Simulation summary

hexagonal CoNiP, (11-21) surface / the study of adsorption in BEEF-vdW (on RPBE's structures) / spread of the adsorption energy of N over BEEF-vdW's ensemble: 0.27 eV / spread of the adsorption energy of O over BEEF-vdW's ensemble: 0.27 eV / spread of the adsorption energy of N less that of O over BEEF-vdW's ensemble: 0.19 eV